First-principles data

r2SCAN gives LiAu2ZnAl [P3m1] a density ρ of 9.686 g/cm³, an average distance from each atom to its closest neighbor of 2.545 Å, a lattice constant a of 4.332 Å, a unit-cell parameter c of 5.202 Å and an average distance from the Li site to its 12 nearest neighbors of 2.869 Å.
rVV10 gives Ge4TeSSe6 [P3m1] a density ρ of 5.338 g/cm³, an average distance from each atom to its closest neighbor of 2.596 Å, a lattice constant a of 7.357 Å, a unit-cell parameter c of 6.133 Å, an average bond length from S to its 3 closest atoms of 2.474 Å and an average bond length from Te to its 3 closest atoms of 2.930 Å.
r2SCAN gives Hf4Zr [I4/m] a density ρ of 11.82 g/cm³, an average distance from each atom to its closest neighbor of 3.142 Å, a lattice constant a of 7.106 Å, a unit-cell parameter c of 4.481 Å and an average distance from the Hf site to its 12 nearest neighbors of 3.173 Å.
r2SCAN predicts that AgIn2 [P4/nmm] has a density ρ of 8.198 g/cm³, an average distance from each atom to its closest neighbor of 3.041 Å, a lattice constant a of 3.323 Å, a unit-cell parameter c of 12.38 Å and an average distance from the Ag site to its 9 nearest neighbors of 2.958 Å.
r2SCAN predicts that Mg2TiGeSe6 [R3] has a density ρ of 4.728 g/cm³, an average distance from each atom to its closest neighbor of 2.557 Å, a lattice constant a of 6.579 Å, a unit-cell parameter c of 18.08 Å and an average distance from the Ti site to its 6 nearest neighbors of 2.555 Å.
r2SCAN+rVV10 predicts that Pb4Te4SeS [P2/m] has a density ρ of 7.768 g/cm³, an average distance from each atom to its closest neighbor of 3.022 Å, a lattice constant a of 7.449 Å, a b-axis lattice constant of 4.339 Å, a unit-cell parameter c of 9.656 Å and a conventional unit-cell parameter β of 96.59 deg.
r2SCAN predicts that HgSnN2 [I-42d] has a density ρ of 8.955 g/cm³, an average distance from each atom to its closest neighbor of 2.131 Å, a lattice constant a of 5.141 Å, a unit-cell parameter c of 9.747 Å and an average distance from the Hg site to its 4 nearest neighbors of 2.324 Å.
r2SCAN predicts that SiSeO [I212121] has a density ρ of 3.293 g/cm³, an average distance from each atom to its closest neighbor of 1.846 Å, a lattice constant a of 4.809 Å, a b-axis lattice constant of 6.061 Å, a unit-cell parameter c of 8.516 Å and an average bond length from O to its 2 closest atoms of 1.639 Å.
r2SCAN gives CaNiPb [P4/nmm] a density ρ of 7.282 g/cm³, an average distance from each atom to its closest neighbor of 2.789 Å, a lattice constant a of 4.523 Å, a unit-cell parameter c of 6.821 Å and an average distance from the Pb site to its 4 nearest neighbors of 2.655 Å.
HSE06 gives spinel CdIn2O4 [Fd-3m] (+0.5% uniaxial strain along [001]) a density ρ of 6.942 g/cm³, an average distance from each atom to its closest neighbor of 2.184 Å, a smallest first-neighbour distance of cadmium of 2.202 Å, a maximum distance from Cd to its first-shell neighbors of 2.202 Å and an average strain perpendicular to the loading direction of -0.196 %. Experimentally, unstrained CdIn2O4 (spinel, Fd-3m) has a density of 6.92 g/cm³ (powder).
r2SCAN predicts that MgRh2In [P4/mmm] has a density ρ of 9.184 g/cm³, an average distance from each atom to its closest neighbor of 2.726 Å, a lattice constant a of 4.437 Å, a unit-cell parameter c of 3.169 Å and an average distance from the Rh site to its 8 nearest neighbors of 2.726 Å.
PBEsol gives Gd2CoIr5Pt4 [Immm] a density ρ of 17.36 g/cm³, an average distance from each atom to its closest neighbor of 2.634 Å, a lattice constant a of 5.272 Å, a b-axis lattice constant of 8.671 Å, a unit-cell parameter c of 8.853 Å and an average bond length from Ir to its 8 closest atoms of 2.627 Å.